{"compound": "CuScAlO4", "space_group": "P2/c", "method": "r2SCAN", "D_calc [g/cm3]": 4.42, "cohesive energy Ec [eV/atom]": 6.00}
{"compound": "BiO₆RhRu", "space_group": "P2/c, No. 13", "method": "r2SCAN+rVV10", "maximum local moment m_max [Bohr magnetons]": 1.04, "μ0M [T]": 0.00, "absolute value of the spin polarization at EF [%]": 0.00, "energetic preference for ferromagnetism over the lowest-lying alternative ordering [meV per magnetic atom]": -52}
{"compound": "F₄NiV", "space_group": "P2₁/c, No. 14", "method": "r2SCAN+U", "atomic volume [Å^3/atom]": 11.8}
{"compound": "B₃Co₃FeNi₃", "space_group": "P6₃mc, No. 186", "method": "r2SCAN", "maximum local moment m_max [Bohr magnetons]": 2.10, "μ0M [T]": 0.79, "absolute value of the spin polarization at EF [%]": 12, "energetic preference for ferromagnetism over the lowest-lying alternative ordering [meV per magnetic atom]": 69}
{"compound": "HfFe", "space_group": "Cmcm", "method": "r2SCAN", "magnetic moment per atom [Bohr magnetons per atom]": 0.00}
{"compound": "LaO₆Sr₂Ta", "space_group": "Pc, No. 7", "method": "r2SCAN", "modulus of rigidity [GPa]": 55, "elastic modulus (E) [GPa]": 145}
{"compound": "Ga₄O₃", "space_group": "P2₁2₁2₁, No. 19", "method": "r2SCAN", "atomic volume [Å^3/atom]": 15.4}
{"compound": "S₁₂Tl₅Y₃", "space_group": "C2/m, No. 12", "method": "HSE06", "theoretical Eg (direct) [eV]": 1.14}
{"compound": "B₆Be₁₃C₂Si₃", "space_group": "P1, No. 1", "method": "r2SCAN", "atomic volume [Å^3/atom]": 8.1}
{"compound": "BaCuFeF6", "space_group": "P21/c", "method": "r2SCAN+U", "theoretical Eg (direct) [eV]": 0.23}
{"compound": "Co₂Ga₂Gd", "space_group": "I4/mmm, No. 139", "method": "r2SCAN", "incompressibility [GPa]": 100}
{"compound": "BaNi2SiO6", "space_group": "P-1", "method": "r2SCAN+U", "remark": "the magnetic order is undecided", "maximum local moment m_max [Bohr magnetons]": 1.66, "μ0M [T]": 0.13, "energetic preference for ferromagnetism over the lowest-lying alternative ordering [meV per magnetic atom]": -17}
{"compound": "FMn₂N", "space_group": "Cmmm, No. 65", "method": "r2SCAN", "maximum local moment m_max [Bohr magnetons]": 4.27, "μ0M [T]": 0.01, "absolute value of the spin polarization at EF [%]": 11, "energetic preference for ferromagnetism over the lowest-lying alternative ordering [meV per magnetic atom]": -187}
{"compound": "MgB3C2N", "space_group": "C2/c", "method": "r2SCAN", "ΔHf [eV/atom]": -0.48}
{"compound": "Ba₃NiTe₄", "space_group": "Pmmn, No. 59", "method": "r2SCAN", "magnetic moment per atom [Bohr magnetons per atom]": 0.00}
{"compound": "BiIn₂Se", "space_group": "R3̄m, No. 166", "system": "no spin", "method": "r2SCAN+rVV10", "ΔHf [eV/atom]": -0.25}
{"compound": "BaFe₂N₄Ni₂", "space_group": "P4/nbm, No. 125", "method": "r2SCAN", "remark": "the magnetic order is undecided", "magnetic moment per atom [Bohr magnetons per atom]": 0.00}
{"compound": "YRhZnSi", "space_group": "Cmcm", "method": "r2SCAN", "D_calc [g/cm3]": 6.67, "E_hull (compound itself excluded from the hull) [meV/atom]": 13, "cohesive energy Ec [eV/atom]": 4.83, "electronic density of states at the Fermi level N(EF) [per eV per atom]": 0.48}
{"compound": "Co2InSe2", "space_group": "I4/mmm", "method": "a learned potential, on a structure that the potential relaxed and DFT didn't", "mean atomic volume of the structure optimised with a machine-learned potential and not with DFT [Å^3/atom]": 19.23, "formation energy from a machine-learning potential on its own relaxed structure without DFT relaxation [eV/atom]": -0.236, "ML-potential decomposition energy (negative if stable, structure relaxed by the potential and not by DFT) [meV/atom]": 167}
{"compound": "Cu₂F₅NO₂ (101̄) surface", "space_group": "C2/c, No. 15", "method": "r2SCAN+rVV10", "remark": "may be polar", "surface formation energy [J m-2]": 0.44}
{"compound": "C₇₉Li₈Ti₉", "space_group": "Cmmm, No. 65", "method": "r2SCAN", "ΔHf [eV/atom]": -0.14}
{"compound": "GeN₂Zn₂", "space_group": "I4₁/amd, No. 141", "method": "r2SCAN", "theoretical bandgap [eV]": 0.00}
{"compound": "Hf₂NiTe₂ (0001) surface", "space_group": "P3̄m1, No. 164", "system": "no spin", "method": "r2SCAN+rVV10", "surface formation energy [J m-2]": 0.21}
{"compound": "LiFe2Pd3Al6", "space_group": "P-3m1", "method": "r2SCAN", "D_calc [g/cm3]": 6.15, "cohesive energy Ec [eV/atom]": 4.30, "electronic density of states at the Fermi level N(EF) [per eV per atom]": 0.449}